With PBEsol, we obtain for CoMnLaGe2 (I-4m2) (remark: not the ground state) a net spin moment of 0.45 μ_B/atom.